Calculated properties

Q: What does DD-RSH-CAM give for cubic Br3ClFr4 (Pm-3m)?
A: The calculated widest gap in the density of states around E_F is 7.141 eV and the calculated highest occupied to lowest unoccupied eigenvalue gap is 7.141 eV.

When Na2ZnSn2S6 (Fdd2) is measured, the band gap is 2.71 eV (orthorhombic).
Task: estimate the PBEsol+D3(BJ) result for Na2ZnSn2S6 (Fdd2).
Answer: calculated widest gap in the density of states around E_F 1.755 eV and calculated highest occupied to lowest unoccupied eigenvalue gap 1.755 eV